Within r2SCAN shifted to the HSE06 gap, Li2Ti2CoRhSi2 (P-4m2) is found to have a static refractive index n(0) of 4.12, an optical permittivity ε_opt of 16.9, a refractive index at a wavelength of 589 nm of 5.64, a long-wavelength refractive-index anisotropy of 0.034, a birefringence at 589 nm of 0.074 and a threshold energy for direct absorption of 1 per micrometer of 2.09 eV.
Within r2SCAN+rVV10, C₁₇H₁₂Cl₅N₄Re (P1̄) is found to have an average partial charge on rhenium by Bader partitioning of 2.13 e, an average partial charge on carbon by Bader partitioning of 0.15 e, an average partial charge on nitrogen by Bader partitioning of -0.93 e, an average partial charge on hydrogen by Bader partitioning of 0.10 e and an average partial charge on chlorine by Bader partitioning of -0.42 e.
Within r2SCAN, IrLa₂Ge₃ (P6/mmm) is found to have an average partial charge on lanthanum by Bader partitioning of 1.57 e, an average partial charge on iridium by Bader partitioning of -1.34 e and an average partial charge on germanium by Bader partitioning of -0.60 e.
Within r2SCAN, FeMnZr (Imma) is found to have a L* of 81, a redness (a*) of -1, a color parameter b* of 3 and a CIELAB chroma of 3.
GaYK₂Cl₆ (R3) was studied in r2SCAN+rVV10, where its conduction-band density-of-states effective mass equals 3.2 m_0, its Nc at 300 K equals 1.5e+20 cm^-3, its ΔE to next CB equals 0.20 eV, its effective mass of holes equals 1.6 m_0, its valence-band density-of-states effective mass equals 1.8 m_0 and its Nv at 300 K equals 6.2e+19 cm^-3.
Zr₆Sb₂N (C2/m) was studied in r2SCAN, where its real part ε1 of the complex permittivity for 633 nm light equals 2.3 and its imaginary part of the dielectric constant at a wavelength of 633 nm equals 22.
MnKO₂ (P2₁/m) was studied in r2SCAN+U shifted to the HSE06 gap, where its index of refraction at 589 nm for light polarized 26° from the c-axis equals 1.73, its index of refraction at 589 nm along a principal axis tilted 31° from a equals 1.91 and its refractive index along the b axis at 589 nm equals 2.07.
Within r2SCAN, Sn₂AuCa (Cmcm) is found to have an interband part of Im ε(ω) at a photon energy of 3 eV of 19 and an interband part of Im ε(ω) at a photon energy of 5 eV of 4.6.